According to DFT-HSE06, MgHf3N (space group R-3m) has a density of states within about 0.4 eV of the Fermi level of 0.421 states/eV per atom.
According to HISS, Y3Ir2NiAl3 (space group P31m) has a density of states within about 0.4 eV of the Fermi level of 0.468 states/eV per atom.
According to DFT-r2SCAN, Al substituting for Si (site 5 of 8) in GeSi4C2 (space group Cm) (1 in 24) has a density of states within about 0.4 eV of the Fermi level of 0.175 states/eV per atom.
At the vdW-DF3-opt1 level, the point defect Hg_Zn in tetragonal Ni6Zn2N (space group P4/mmm, no. 123) (1 in every 8 substituted) shows a density of states within about 0.4 eV of the Fermi level of 0.786 states/eV per atom.
At the DFT-PBEsol level, the neutral point defect Va_Co in tetragonal FeRh2Co (space group I-4m2, no. 119) (32-atom supercell) shows a density of states within about 0.4 eV of the Fermi level of 1.407 states/eV per atom, a spin polarisation near the Fermi level of 1.03 % and a largest spin moment on one atom of 2.569 μB.
At the DFT-HSE06 level, the point defect Hf_Zr in rhombohedral Zr2ZnN (space group R-3m, no. 166) (1 in every 14 substituted) shows a density of states within about 0.4 eV of the Fermi level of 0.346 states/eV per atom.
At the DFT-r2SCAN level, CrIn2Se4 (space group Imma) shows a density of states within about 0.4 eV of the Fermi level of 0.294 states/eV per atom, a spin polarisation near the Fermi level of 43.45 % and a largest spin moment on one atom of 3.529 μB.
According to DFT-r2SCAN, the neutral point defect Ag_Sn in tetragonal Ag2CuSnSe4 (space group I-42m, no. 121) (32-atom supercell) has a density of states within about 0.4 eV of the Fermi level of 0.564 states/eV per atom.